DFT results

| Formula | Space group | System | Method | HSE06 exfoliation energy without dispersion correction [meV/Å²] |
|---|---|---|---|---|
| beta-ZrNBr | - | scheme: MBD-FI, parts: layers | HSE06 without dispersion (on r²SCAN+D4's structures) | -1.6 |
| ZnRe2O8 | No. 164 | scheme: MBD-FI, parts: layers | HSE06 without dispersion (on r²SCAN+rVV10's structures) | 2.2 |
| AgNb2S4 | No. 156 | scheme: MBD-FI, parts: layers | HSE06 without dispersion (on r²SCAN+rVV10's structures) | -0.9 |
| TiS2 | No. 166 | scheme: MBD-FI, parts: layers | HSE06 without dispersion (on r²SCAN+rVV10's structures) | -2.1 |
| Ga4Se3S | No. 187 | scheme: MBD-FI, parts: layers | HSE06 without dispersion (on r²SCAN+D3's structures) | -2.1 |
| ZnMoTeO6 | No. 18 | scheme: MBD-FI, parts: layers | HSE06 without dispersion (on r²SCAN+D4's structures) | 2.5 |